Calculated properties

| Formula | Case | Functional | Remark | EB(C 1s) + Φ(adsorbate-free surface) − EB(C 1s, C bonded to 2 O and C in AcOH gas) [eV] |
|---|---|---|---|---|
| clean NiSi(010) surface (indexed in Pnma with b as the shortest axis) | C atom (in C2H3O; bonded to O and C, and to Si and Ni of the surface) of reacted acetic acid (split into C2H3O (on Ni and Si) and OH (on Si)), coverage 0.89 × 10¹⁴ cm⁻² | PBEsol ΔSCF on r2SCAN+rVV10 geometries | not checked against measurements; the thin slab distorts; the surface is metastable, as it has a lower form; other products may be lower | -5.86 |